Simulation summary

Compound & Space group & Method & Remark & Result \\
\hline
Ag3H2F & I4/mmm & DFT (PBEsol) & without LO-TO splitting & highest-frequency Γ mode without LO–TO splitting 1557 1/cm \\
LaYAuZn & F-43m & PET-OMat-S (machine-learned potential) & - & longitudinal sound speed in the polycrystalline material 3.337 km/s; polycrystalline transverse sound velocity 1.589 km/s; Debye temperature derived from elastic moduli 181.4 K \\
Ti2Nb2CN3 & Amm2 & MACE-MPA-0 (machine-learned potential) & - & Voigt–Reuss–Hill shear modulus 113.6 GPa; E_Hill 302.0 GPa; Poisson's ratio (Hill) 0.329; longitudinal sound speed in the polycrystalline material 8.235 km/s; polycrystalline transverse sound velocity 4.156 km/s; Debye temperature derived from elastic moduli 631.7 K \\
CsKIn2Cl6 & R3 & DFT (PBEsol) & - & harmonic mean of the directional hole effective masses 1.042 m0; Voigt–Reuss–Hill shear modulus 5.36 GPa; E_Hill 14.69 GPa; C11 29.93 GPa; C12 17.50 GPa; C13 14.43 GPa \\
ordered CsNaSe0.5Te0.5 & P4mm & PET-MAD-S 1.6 (machine-learned potential) & - & formation energy -1.28 eV per atom \\
CsRbNa2TiTe4 & P2 & DFT (r2SCAN) & - & mean nearest-neighbour (NN) distance of cesium for a coordination number of 14 4.351 angstrom; mean nearest-neighbour (NN) distance of rubidium for a coordination number of 14 4.301 angstrom \\
NiMoP2 & P63/mmc & r2SCAN+rVV10 & - & average volume per atom 13.3 Å^3/atom \\
Ta2Nb2VN5 & P3m1 & rSCAN & doubtful: it includes the strain energy of another functional's geometry & formation energy -1.35 eV per atom \\